DFT results

Calculations on the reaction MoO2I2(g) + 2 H2(g) → Mo(s) + I2(g) + 2 H2O(g) with CCSD(T) with measured sublimation enthalpies yield a reaction enthalpy at 298 K of -0.32 eV. With CCSD(T) with measured sublimation enthalpies, we obtain for the reaction Ru(CH2CHCHCH2)(CO)3(g) + H2(g) → Ru(s) + 2 C2H4(g) + 3 CO(g) a reaction enthalpy at 298 K of 1.69 eV.